Cu in #225, randomly distributed substitutional Ni on Cu sites, concentration of 5.8 per 100 host sites
functional: PBEsol
typical distance from Ni to the nearest Ni: 3.21 Å
typical distance from Ni to the nearest Cu: 2.49 Å
typical distance from Cu to the nearest Cu: 2.50 Å